Calculated properties

compound  symmetry  system  method  remark  vertical emission energy for radiative electron capture at charge state +2 [eV]  vertical photoionisation energy for electron release from charge state +1 [eV]  vertical photoionization energy for hole emission from charge state +2 [eV]
diamond cubic Si  Fd3̄m  defect pair of an antimony substitutional and a nitrogen interstitial defect, net magnetization 0 μB (q = +2), 1 μB (q = +1)  HSE06  such energies were too low in their lab check  0.86  1.13  0.28